Simulation summary

single H2S molecule on a suspended graphene membrane with one hydrogen-passivated pore (ten atoms of two fused rings removed, 8 edge sites, one H per site)
functional: HSE06-D3(BJ) on r²SCAN+rVV10 geometries
remark: r2SCAN+rVV10 missed its lab check on the few such cases measured
adsorption energy (in its physisorption well, negative if bound): -0.277 eV